Simulation summary

According to RPBE, diffusion of the interstitial N along the Σ3 (112)[11̄0] symmetric tilt grain boundary in CsCl-type IrAl (remark: not checked against measurements) has a segregation energy from the same defect in bulk IrAl (negative if bound) of -1.60 eV.